Simulation summary

At the optB88-vdW//rev-vdW-DF2 level, the reaction MoCl4(g) + 2/3 B2H6(g) → Mo(s) + 4/3 BCl3(g) + 2 H2(g), per Mo atom deposited (remark: this method missed its lab check, putting depositions too far uphill) shows an electronic reaction energy of -1.15 eV, a reaction free energy with each gas at 1 bar (200 °C) of -2.14 eV, a reaction free energy with each gas at 1 bar (300 °C) of -2.30 eV and a reaction free energy with each gas at 1 bar (400 °C) of -2.46 eV.